Calculated properties

Hf1 Mo6 Nb5 (No. 71) by DFT (r2SCAN) => n(Hf 5d) per atom summed over filled states 3.0, occupied Hf 5d band centre relative to E$_{F}$ -1.82 eV, n(Nb 4d) per atom summed over filled states 4.2, occupied Nb 4d band centre relative to E$_{F}$ -2.03 eV, n(Mo 4d) per atom summed over filled states 5.3, occupied Mo 4d band centre relative to E$_{F}$ -1.88 eV
MgIn2GeN4 (I-42m) by DFT (r2SCAN) => n(Ge 4p) per atom summed over filled states 1.3, occupied Ge 4p band center relative to the valence band maximum -3.75 eV, n(N 2p) per atom summed over filled states 4.4, occupied N 2p band center relative to the valence band maximum -2.20 eV
Bi1 F7 Ga2 O1 (No. 44) by DFT (r2SCAN) => n(Bi 6s) per atom summed over filled states 1.8, occupied Bi 6s band center relative to the valence band maximum -6.99 eV, n(Bi 6p) per atom summed over filled states 1.0, occupied Bi 6p band center relative to the valence band maximum -3.72 eV, n(Ga 4s) per atom summed over filled states 0.4, occupied Ga 4s band center relative to the valence band maximum -6.04 eV
Ag1 I1 Te3 (No. 53) by r2SCAN+rVV10 => n(Ag 4d) per atom summed over filled states 9.9, occupied Ag 4d band center relative to the valence band maximum -3.60 eV, n(Te 5s) per atom summed over filled states 1.9, occupied Te 5s band center relative to the valence band maximum -11.16 eV, n(Te 5p) per atom summed over filled states 4.0, occupied Te 5p band center relative to the valence band maximum -2.83 eV